Simulation summary

compound  symmetry  case  method  remark  result
fluorinated monoclinic HfO2(001), with 7.6 bridging F per nm²  -  recoil ejection of Hf from the surface, kick along the outward normal to the Hf atom, which has 4 Hf-O and 2 Hf-F bonds to the surface and lies 1.13 Å below the highest atom, 1.06 nm² cell at 0 K, one trajectory after a recoil of 17.35 eV  r2SCAN molecular dynamics  may be off, as the trajectory didn't conserve energy well  highest force resisting the escape of Hf from the surface 6.60 eV/Å; Hf height change z − z$_{0}$ at the peak restoring force 2.46 Å; emission angle θ with respect to the surface normal as the HfF$_{2}$O comes clear 35 °; surface-parallel component of the HfF$_{2}$O translational energy at escape 0.58 eV; kinetic energy of HfF$_{2}$O in its center-of-mass frame as it clears the surface 1.00 eV; lattice kinetic energy as the departing HfF$_{2}$O clears the slab 2.05 eV
a-SiO$_{2}$ with an OH site density of 4.1 sites/nm²  -  reaction O-[C3H9Si]* + MoO2Cl2 → O-MoOCl2(O[C3H9Si])* at a full inhibitor layer of hexamethyldisilazane (bound by SiMe3(NHSiMe3) + H* → SiC3H9* + SiC3H11N; 2.8 per nm²), lateral cell area 1.45 nm², under 10 Pa of gas  transition-state theory on optB88-vdW//r2SCAN+rVV10  not checked against measurements; one patch of a glass that a learned potential made; the slab has a lower form; with estimated vibrations  log10 of the first-order rate constant for reaction of the adsorbed species, in s⁻¹, at 400 °C 0.8
amorphous InGaZnO$_{4}$  -  O atom (neighbours Zn at 2.03 Å (which has 5 O), In at 2.04 Å (4 O), Zn at 2.04 Å (4 O), Zn at 2.15 Å (4 O); 2.38 Å from the defect) at an O vacancy holding one H (charge +1; as H on metal; the missing O was bonded to 1 In, 1 Ga and 1 Zn; nearest metals Ga at 1.8 Å, Zn at 2.1 Å, In at 2.4 Å, Zn at 3.0 Å and Ga at 3.5 Å)  HSE06 on r2SCAN geometries  such values missed their lab check; a learned potential made the glass; includes a lasting rearrangement of the glass  ¹⁷O QCC (C_Q) -4.05 MHz; quadrupolar asymmetry parameter η$_{Q}$ 0.48
Ru(0001) (clean surface)  -  reaction C2H5O* → C2H5* + O* at a full inhibitor layer of ethanol (bound by EtOH → C2H5O* + ½ H2; 5.7 per nm²), A = 1.57 nm² per cell  rev-vdW-DF2//r2SCAN+rVV10  r2SCAN+rVV10 missed its lab check on layers' densities and losses; the products may lie far above their lowest places; the reference surface relaxed to a lower form  reaction energy excluding product desorption 0.35 eV
aqueous-phase Si–O bond scission in the SiO$_{2}$ model cluster Si(OH)$_{2}$F-OSi(OH)$_{3}$ by H2O with the assistance of ethylenediamine (EDA)  -  1 M etchant, 3 more waters treated explicitly, associative channel  r2SCAN-D4/SMD//B3LYP-D4  this method missed its lab check  G$_{rel}$ of the reactant complex (RC) at 25 °C, with the infinitely separated reactants set to zero -35.5 kJ/mol; first transition-state free energy with respect to infinitely separated reactants (silicon–oxygen bond formation and hydrogen transfer, 25 °C) 4.3 kJ/mol; relative Gibbs energy of the intermediate adduct (25 °C, separated reactants taken as zero) -20.1 kJ/mol; relative Gibbs energy of TS2 (Si-O cleavage and H transfer, 25 °C, separated reactants = 0) 12.8 kJ/mol; ΔG of the product complex vs. separated reactants (25 °C) -17.5 kJ/mol
Si  -  B$_\text{i}$ center, charge 0, spin 1/2, about Cs symmetry, nucleus: Si with 4 Si at 2.33 to 2.36 Å, 3.26 Å from the atom with the most spin  r2SCAN on HSE06 geometries  this charge is never the stable one  site spin magnetisation (Voronoi-cell integration) 0.138 electrons
(111) surface of iridium with 25% of its fcc hollows occupied by oxygen in a 2×2 superstructure  -  C atom (bonded to 3 H and O) of intact adsorbed MeOH, adsorbate coverage of 0.98 per nm²  r2SCAN+rVV10  -  bond length d(C-H) 1.09 Å; bond length d(C-O) 1.45 Å; vertical distance above the highest heavy atom of the adsorbate-free surface 1.9 Å
amorphous In-Zn oxide (In:Zn = 5:1)  -  O atom (bonded to 3 In and 1 Zn at 2.01 to 2.28 Å), defect-free, quenched sample 1  r²SCAN  such values missed their lab check; a learned potential made the glass  ¹⁷O QCC (C_Q) -3.20 MHz; quadrupolar asymmetry parameter η$_{Q}$ 0.61
alpha-Al2O3  R-3c  Si on Al's site next to a vacancy of Al, charge +1, spin 3/2, about C3 symmetry, nucleus: O with 4 Al at 1.86 to 2.07 Å, 2.28 Å from the atom with the most spin, mean of 3 alike  r2SCAN on HSE06 geometries  the ground state is unsure  C$_{Q}$(¹⁷O) 3.47 MHz; site spin magnetisation (Voronoi-cell integration) 0.161 electrons